With r2SCAN, we obtain for the point defect In_Mg[0] in MgTi4InC2 (P-6m2, no. 187) (supercell of 32 atoms) a density of states within about 0.4 eV of the Fermi level of 0.520 states/eV per atom.
Calculations on the point defect N_O (site 1 of 3) in B-V2O5 (dopant: N, 10%) with LDA+U yield a net spin moment of the cell of 1 μB and a largest spin moment on one atom of 0.550 μB.
Calculations on Cs2IrClBr5 (I4mm) with AM05 (remark: doubtful: the smearing may have much effect on the result) yield a spin polarisation near the Fermi level of -31.44 % and a largest spin moment on one atom of 0.638 μB.
Calculations on Cs4SSe (R-3m, no. 166) with PBEsol (remark: doubtful: it relaxed to a cell whose proportions differ from the given one's by over 8%) yield a bulk modulus of 15 GPa.
Calculations on Cs8SeCl5Br2 (P2/m, no. 10) (two solute atoms far from each other) with HSE12s yield a computed widest gap near the Fermi level of 2.624 eV, a computed gap between filled and empty levels of 1.614 eV, a net spin moment of the cell of 2 μB and a largest spin moment on one atom of 0.878 μB.
With r2SCAN, we obtain for the (100) face of PuOBr (P4/nmm, no. 129) (10.1 Å thick layer) a net moment of 1.7 μB per atom.
With PBEsol, we obtain for the point defect Cu_i[0] in SrRhO6I (P312, no. 149) (supercell of 27 atoms) a computed gap between filled and empty levels of 0.000 eV.
Calculations on the (001) face of Ag2Al (C2/c, no. 15) (11.5 Å thick layer) with r2SCAN yield a density of states within about 0.2 eV of the Fermi level of 0.282 states/eV per atom.
With PBEsol, we obtain for vanadium incorporated on the silicon sublattice in ε-FeSi (1 in every 16 substituted) a net spin moment of the cell of 0.985 μB and a largest spin moment on one atom of 0.329 μB.
As measured, bulk SnS (orthorhombic, Pnma) has a smallest direct gap of 1.3 eV (bulk). Calculations on the (001) face of SnS (P2_12_12_1, no. 19) (19.4 Å thick layer) with HSE06 yield a computed smallest direct gap of 1.031 eV.
With r2SCAN+SOC, we obtain for the (110) face of TiNbCN (I4_1md, no. 109) (7.7 Å thick layer) a density of states within about 0.2 eV of the Fermi level of 0.396 states/eV per atom.
With HSE06, we obtain for the point defect Ta_V[0] in Ta2V3W (R-3m, no. 166) (supercell of 24 atoms) a density of states within about 0.4 eV of the Fermi level of 0.425 states/eV per atom.
Calculations on SrAuBiSe3 (P2_1/m, no. 11) with PET-MAD-S 1.6+D3(BJ) (machine-learned potential) yield a bulk modulus of 44 GPa.
Calculations on the (110) surface of Nb2VW (Fm-3m) (6.7 Å film) with HSE06 yield a computed band gap of 0.0 eV.
With PBEsol, we obtain for InSn2Te4 (I-42d, no. 122) a density of states within about 0.4 eV of the Fermi level of 0.321 states/eV per atom.
Calculations on the point defect Ag_Rh (site 2 of 3) in W4Rh5Zn (P4/mmm, no. 123) (dopant: Ag, 20%) with LDA yield a density of states within about 0.4 eV of the Fermi level of 0.602 states/eV per atom.